ordered GeTe0.25S0.75Se (space group P3m1, No. 156); SCAN; density of states within about 0.4 eV of the Fermi level: 0.242 states/eV per atom
La2O2Te (space group I4/mmm, No. 139), ε_biax = -2% in the (001) plane; PBE; computed band gap: 1.97 eV
delta-TaN (space group Fm-3m); PBEsol; formation energy: -1.09 eV/atom [experiment: TaN (phase not stated): formation enthalpy = -58.2 kcal/mol (298 K)]
AlPdYO4 (space group I4mm, No. 107); PBE; density: 5.311 g/cm³; mean distance to the nearest neighbour: 2.013 Å; lattice constant a: 3.857 Å; lattice constant c: 12.03 Å; mean distance from the Al site to its 4 nearest neighbours: 1.941 Å